Computed values

Y3O (No. 167); DFT-PBEsol; formation energy: -1.48 eV per atom
MnRh5 (No. 123); DFT-r2SCAN (remark: doubtful: it includes the strain energy of another functional's geometry); formation energy: -0.04 eV per atom
Co2Rh3 (No. 166); DFT-PBEsol; formation energy: 0.07 eV per atom
Al2CoRh2FeMn2 (No. 115); DFT-r2SCAN (remark: doubtful); formation energy: -0.50 eV per atom
PtCu6Ga (P-6m2); WC (remark: doubtful: it includes the strain energy of another functional's geometry); formation energy: -0.10 eV per atom
TiPb2O4 (No. 139); DFT (LDA) (remark: doubtful: it includes the strain energy of another functional's geometry); formation energy: -2.16 eV per atom
CoSb3Se3S5 (No. 8); SevenNet-0 (machine-learned potential) (remark: doubtful: it includes the strain energy of another functional's geometry); formation energy: -0.15 eV per atom
Al7PAs6 (No. 160); DFT (LDA) (remark: doubtful: it includes the strain energy of another functional's geometry); formation energy: -0.51 eV per atom
NaIn2I3 (Immm); GAM; formation energy: -0.84 eV per atom
Na2Sb2TeSe3 (P1); DFT (LDA) (remark: doubtful: it includes the strain energy of another functional's geometry); formation energy: -0.57 eV per atom
Ni5Co4FeMn2 (No. 25); BEEF-vdW (remark: doubtful: it includes the strain energy of another functional's geometry); formation energy: 0.00 eV per atom
Mo2Nb4ZrHfC6 (No. 6); DFT-HSE06; formation energy: -0.55 eV per atom